Simulation summary

K2Ti4O9 (space group C2/m, No. 12), at 8 GPa; HSE06; largest Ti–ligand distance in the first coordination shell: 2.202 angstrom; volume strain ε_V: -8.744 %
Ag2Ge3 (space group P6_3/mmc, No. 194); LDA (remark: doubtful: it includes the strain energy of another functional's geometry); ΔH_f: 0.26 eV atom⁻¹
HfTa2S2Se4 (space group P3m1, No. 156); HSE06+D3(BJ); near-Fermi-level density of states (DOS, window half-width ≈ 0.2 eV): 0.386 states/eV per atom
VW3Se8 (space group Pmm2, No. 25), -1% biaxial strain in the (010) plane; GFN1-xTB (tight binding); volume per atom: 17.7 Å³ per atom